scalar-relativistic r²SCAN run on isolated neutral Be–Sb diatomic system, lowest electronic state found, classical scattering by the repulsive part of the potential, Be striking Sb at rest, by laboratory energy (remark: not checked against measurements) finished: Sn at 107 eV = 34.8 eV Å², Sn at 322 eV = 56.7 eV Å², Sn at 1074 eV = 83.2 eV Å², Sn at 3222 eV = 103 eV Å²
scalar-relativistic r²SCAN run on isolated neutral B–Rh diatomic system, lowest electronic state found, classical scattering by the repulsive part of the potential, Rh striking B at rest, by laboratory energy (remark: not checked against measurements) finished: Sn at 1052 eV = 407 eV Å², Sn at 3156 eV = 729 eV Å², Sn at 10519 eV = 1120 eV Å², Sn at 31558 eV = 1460 eV Å²
scalar-relativistic r²SCAN run on isolated neutral Al–Se diatomic system, lowest electronic state found, classical scattering by the repulsive part of the potential, Al striking Se at rest, by laboratory energy (remark: not checked against measurements) finished: Sn at 134 eV = 169 eV Å², Sn at 402 eV = 288 eV Å²
scalar-relativistic r²SCAN run on isolated neutral O–K diatomic system, lowest electronic state found, classical scattering by the repulsive part of the potential, K striking O at rest, by laboratory energy (remark: not checked against measurements) finished: Sn at 344 eV = 293 eV Å², Sn at 1033 eV = 520 eV Å², Sn at 3444 eV = 775 eV Å², Sn at 10331 eV = 921 eV Å²
scalar-relativistic r²SCAN run on an isolated pair of neutral V and Pt atoms, lowest electronic state found, classical scattering by the repulsive part of the potential, Pt striking V at rest, by laboratory energy (remark: not checked against measurements) finished: Sn at 483 eV = 651 eV Å², Sn at 1449 eV = 1280 eV Å², Sn at 4830 eV = 2470 eV Å², Sn at 14489 eV = 4030 eV Å²
scalar-relativistic r²SCAN run on isolated neutral Te–Xe diatomic system, lowest electronic state found, classical scattering by the repulsive part of the potential, Xe striking Te at rest, by laboratory energy (remark: not checked against measurements) finished: Sn at 203 eV = 643 eV Å², Sn at 609 eV = 1200 eV Å², Sn at 2029 eV = 2210 eV Å², Sn at 6087 eV = 3500 eV Å²
scalar-relativistic r²SCAN run on isolated neutral K–Co diatomic system, lowest electronic state found, classical scattering by the repulsive part of the potential, K striking Co at rest, by laboratory energy (remark: not checked against measurements) finished: Sn at 166 eV = 238 eV Å², Sn at 499 eV = 430 eV Å², Sn at 1663 eV = 777 eV Å², Sn at 4990 eV = 1120 eV Å²
scalar-relativistic r²SCAN run on an isolated pair of neutral I and W atoms, lowest electronic state found, classical scattering by the repulsive part of the potential, I striking W at rest, by laboratory energy (remark: not checked against measurements) finished: Sn at 169 eV = 480 eV Å², Sn at 507 eV = 923 eV Å², Sn at 1690 eV = 1750 eV Å², Sn at 5071 eV = 2940 eV Å²